With r²SCAN, we obtain for Ba2HfO9SrTi2 in Cmmm (+2% biaxial strain in the (001) plane) (remark: doubtful) an energy relative to the unstrained cell of 10.91 meV/atom.